{"compound": "rutile TiO₂", "method": "GFN1-xTB (tight binding)", "energy relative to the P3121 structure [meV/atom]": -118.0}